r²SCAN gives Ca2MgNi9 (R-3m) a product of resistivity and electron mean free path along the least favourable axis of 21.8 ×10⁻¹⁶ Ω m² and a spin polarization of the current of 17 %.
r²SCAN gives SrAu2GaAl (P4/nmm) a product of resistivity and electron mean free path along the least favourable axis of 30.9 ×10⁻¹⁶ Ω m².
r²SCAN predicts that ScZrTa2C4 (I4/mmm) has a product of resistivity and electron mean free path along the least favourable axis of 15.7 ×10⁻¹⁶ Ω m².
r²SCAN predicts that Fe5Ga3 (Cmmm) has a product of resistivity and electron mean free path along the least favourable axis of 13.6 ×10⁻¹⁶ Ω m² and a spin polarization of the current of 80 %.